Calculations on a free-standing (011) film of 8 cation layers cut from polar orthorhombic (Pca21) ZrO2 (polar axis c, with 1 × (O replaced by N on the positive face and H⁺ added on the negative face) per 38 Å² cell) with r2SCAN+rVV10 (remark: not checked against measurements) yield a tensile (+) or compressive (−) surface stress along the cell's 5.27 Å axis of -0.32 N/m, a surface stress τ transverse to the 5.27 Å unit-cell edge (τ > 0 tensile) of 4.02 N/m and an absolute shear surface stress along the 5.27 Å lattice vector of 0.09 N/m.